DFT results

| crystal | system | theory | remark | result |
|---|---|---|---|---|
| amorphous SiO2 with 4.1 OH per nm² | etch step (*O)3Si(OH) + HF(g) → (*O)3SiF + H2O(g) (HF replacing OH, with a neighbouring group of the surface as the proton's relay), at a site where one Si atom starts bonded to O at 1.59, O at 1.61, O at 1.64, O at 1.65 Å, 1.45 nm² cell | RPBE//r²SCAN+rVV10 | r2SCAN+rVV10 missed its lab check on barriers; one patch of a glass that a learned potential made; one site of one small amorphous model; the surface is metastable, as it has a lower form | intrinsic barrier from the adsorbed state 0.96 eV; transition-state energy relative to the separated reactants 0.50 eV; reverse barrier height referenced to an intermediate 0.48 eV |
| clean α-Al$_{2}$O$_{3}$(0001) surface | etch step (*Cl)2(*O)3AlCl → the surface without it + AlCl3(g) (AlCl3 leaving; once the site has reacted with 3 HCl), surface unit cell of 1.37 nm² | rev-vdW-DF2//r²SCAN+rVV10 | not checked against measurements; the products lie above the transition state; the saddle covers only part of the step | activation energy 2.30 eV; overall activation energy with desorption included, taken as the largest climb from any state to a later one 5.50 eV |
| pristine W(110) | reaction Et2S → C2H5S* + C2H5* (Et2S = diethyl sulfide), 1.13 nm² surface unit cell | RPBE//r²SCAN+rVV10 | r2SCAN+rVV10 missed its lab check on barriers | transition-state energy relative to the adsorbed state 0.98 eV; transition-state energy relative to the separated reactants -0.03 eV |
| monoclinic HfO$_{2}$($\bar{1}$11) with hydroxyl coverages of 2.3 OH/nm² (terminal) and 2.3 OH/nm² (bridging) | reaction O-H* + O-ZnEt* → (O)2Zn* + C2H6 (later ligand exchange; following O-H* + ZnEt2 → O-ZnEt* + C2H6; the grafted Zn is bonded to one O and one OH of the surface), surface cell area 1.31 nm² | RPBE//r²SCAN+rVV10 | r2SCAN+rVV10 missed its lab check on barriers | activation energy 1.84 eV; E$_{a}$,rev (from adsorbed products) 1.19 eV |
| pristine Co(0001) | reaction aniline → C6H6N* + H* (by C-H scission), 0.84 nm² surface unit cell | optB88-vdW//r²SCAN+rVV10 | r2SCAN+rVV10 missed its lab check on barriers | transition-state energy relative to the adsorbed state 1.00 eV; transition-state energy relative to the separated reactants -0.62 eV |
| otherwise H-covered Si(001) with a (2×1) reconstruction | reaction Ge2H5* → GeH* + GeH4(g) (elimination from an adsorbed fragment; the group's GeH3 leaves with one of its own H atoms) at the two atoms of one dimer (Si-Ge2H5 and Si-H), surface cell area 2.36 nm² | r²SCAN+rVV10 | not checked against measurements; the saddle covers only part of the step | E$_{a}$ (relative to the path's starting point) 1.51 eV; E$_{b}$,rev from an intermediate state 0.08 eV; overall reaction barrier, maximum energy rise from any state to a subsequent state, including product desorption 1.71 eV |
| otherwise hydrogen-covered GaN (0001) face with a single Mg atom incorporated at the closest equivalent outermost-layer site not directly bonded to the reaction center | reaction CH3* + H* → CH4(g) (recombinative desorption) at two neighbouring top atoms (Ga-CH3 and Ga-H), θ_H = 0.75 ML, cell area 1.05 nm² | HSE06-D3(BJ)//r²SCAN+rVV10 | r2SCAN+rVV10 missed its lab check on barriers; a higher saddle may lie on the way; a lower path may exist; other bonds change too; the surface rearranged as it relaxed | activation energy 2.60 eV; E$_{a}$,rev (from adsorbed products) 2.98 eV |
| clean GaN(10-10) | reaction Al (adatom) + Ga (top layer) → Al (top layer) + Ga (adatom) (an adatom's exchange into the top layer), 1.32 nm² cell | rev-vdW-DF2//r²SCAN+rVV10 | not checked against measurements | activation energy 1.03 eV; E$_{a}$,rev 2.75 eV |